HSE06 run on La4SbTe2Se (space group P2/m, #10) finished: density of states within about 0.4 eV of the Fermi level = 0.427 states/eV per atom
HSEsol run on PtNiRh6 (space group Cmmm, #65) finished: density of states within about 0.4 eV of the Fermi level = 0.737 states/eV per atom, spin polarisation near the Fermi level = 4.66 %, largest spin moment on one atom = 1.377 μB
optB88-vdW run on AuTi4AsN2 (space group P-6m2, #187), point defect P_{As}, 1/4 substitution finished: density of states within about 0.4 eV of the Fermi level = 0.519 states/eV per atom
HISS run on Sr2Ni2As2N (space group C2/m), Ge substituting for As, 1 in 8 finished: density of states within about 0.4 eV of the Fermi level = 0.356 states/eV per atom
HSE06+D3(BJ) run on CuAgS6 (space group P-1, #2) finished: density of states within about 0.4 eV of the Fermi level = 0.239 states/eV per atom
HSE06 run on Cu6TaTi2 (space group P6/mmm, #191), point defect Li_{Cu}, doped with 16.7% lithium finished: density of states within about 0.4 eV of the Fermi level = 0.448 states/eV per atom
r²SCAN-L run on Pt4La3 (space group R-3, #148), point defect Lu_{La}, 1/12 substitution finished: density of states within about 0.4 eV of the Fermi level = 0.491 states/eV per atom
r2SCAN run on ordered In0.25Ga0.75P (space group Pm-3m, #221) finished: density of states within about 0.4 eV of the Fermi level = 0.431 states/eV per atom
optB86b-vdW run on Sc2SbBi (space group P6_3/mmc, #194), point defect P_{Sb}, doped with 25% phosphorus finished: density of states within about 0.4 eV of the Fermi level = 0.323 states/eV per atom
HSE06 run on Bi2Pd3S2 (space group I2_13, #199), point defect Sn_{Bi}, 1/8 substitution finished: density of states within about 0.4 eV of the Fermi level = 0.220 states/eV per atom
WC run on GaPd3Ca2 (space group R-3m, #166) finished: density of states within about 0.4 eV of the Fermi level = 0.388 states/eV per atom
PBEsol run on Sc6ZnAl5 (space group Cmmm) finished: density of states within about 0.4 eV of the Fermi level = 0.508 states/eV per atom, shear modulus (Hill average) = 45.52 GPa, Young's modulus (Hill average) = 115.3 GPa, Poisson's ratio (Hill average) = 0.267, longitudinal speed of sound in a polycrystal = 6.402 km/s, transverse speed of sound in a polycrystal = 3.610 km/s
OFR2 run on Mo5WN3 (space group P3m1, #156), point defect v_{W}^0, supercell of 36 atoms finished: density of states within about 0.4 eV of the Fermi level = 0.583 states/eV per atom
r²SCAN+SOC run on PtIrZr4 (space group P4/mcc, #124), point defect v_{Ir}^0, supercell of 24 atoms (remark: doubtful: the average over energy may be far from the value at the Fermi level itself, and can even change the other way) finished: density of states within about 0.4 eV of the Fermi level = 1.154 states/eV per atom
r2SCAN run on MgRh2BiO6 (space group R3) finished: density of states within about 0.4 eV of the Fermi level = 0.274 states/eV per atom
LDA run on tetragonal Mo5Si3 finished: density of states within about 0.4 eV of the Fermi level = 0.663 states/eV per atom